crystal & symmetry & method & result \\
\hline
NbNa$_7$SiSe$_8$ & P1 & G0W0 from r2SCAN, before the exciton & theoretical G₀W₀ quasiparticle gap (excitonic effects neglected) 3.29 eV \\
LiTl2LuF6 & Fm-3m & r2SCAN meta-GGA & ρ$_{calc}$ 7.68 g/cm^3; energy relative to competing phases 33 meV/atom; E$_{coh}$ 4.63 eV per atom \\
BiNdBa$_2$O$_6$ & C2/m & r2SCANh & mean atomic volume 16.6 Å³ per atom \\
PbHfF6 & Fm-3m & HSE06 hybrid DFT & mean atomic volume 22.4 Å³ per atom \\
YFe3Si2 & P6/mmm & r2SCAN meta-GGA & mean atomic volume 14.3 Å³ per atom \\
BiBaLi & P$\bar{6}$2m & r2SCAN meta-GGA & mean atomic volume 34.1 Å³ per atom \\
Ra2LaBiO6 & C2/m & r2SCAN meta-GGA & theoretical E$_g$ 2.68 eV \\
SrNaP & P6$_3$/mmc & DFT (PBEsol) & ρ$_{calc}$ 3.20 g/cm^3 \\